First-principles data

r2SCAN gives Cu2PtAl (I-4m2) an imaginary part of the interband dielectric function at 0.5 eV of 40, an imaginary part of the interband dielectric function at 0.75 eV of 37, an imaginary part of the interband dielectric function at 1 eV of 33, an imaginary part of the interband dielectric function at 1.25 eV of 19, an imaginary part of the interband dielectric function at 1.5 eV of 16 and an imaginary part of the interband dielectric function at 2 eV of 12.
r2SCAN gives ε-Fe₂N a resistivity × MFP, worst axis of 19.9 ×10⁻¹⁶ Ω m² and a spin polarisation of the current of -23 %.
r2SCAN gives RbTlPbF₆ (No. 149) a 4p orbital population per Rb atom (occupied states) of 6.0, a Rb 4p-band center vs. VBM (occupied states) of -7.78 eV, a 6s orbital population per Tl atom (occupied states) of 0.7, a Tl 6s-band center vs. VBM (occupied states) of -5.25 eV, a 6p orbital population per Tl atom (occupied states) of 0.5 and a Tl 6p-band center vs. VBM (occupied states) of -3.31 eV.
r2SCAN gives Sr₂AlSi (No. 11) a DOS at the Fermi level of 0.55 per eV per atom.
r2SCAN predicts that Tm6Ni2Ga (Immm) has a 4p orbital population per Ga atom (occupied states) of 2.6 and an occupied Ga 4p band center relative to the Fermi level of -1.94 eV.
r2SCAN gives MgTi4Ru5 (P4/mmm) a ΔH_f of -0.68 eV per atom.
r2SCAN predicts that Y2MgRu2 (Immm) (remark: metallic, and in good metals electrons carry most of the heat) has a K/G of 2.57, a longitudinal sound velocity v_L of 4.60 km s⁻¹, a shear sound velocity of 2.33 km s⁻¹, an average speed of sound of 2.61 km s⁻¹, a Debye temp. of 282 K and a minimum lattice contribution to the thermal conductivity of 0.68 W/m·K.
r2SCAN shifted to the HSE06 gap+SOC gives CsLiCeTe₃ (No. 11) a computed optical absorption onset relative to E_g of 0.22 eV, a direct-transition absorption onset at α = 10 × 10⁴ cm⁻¹ of 1.76 eV, a direct absorption coefficient at 589 nm of 22 per μm and a η_max of an ideal 0.5 μm thick solar cell (direct transitions only) of 26.3 %.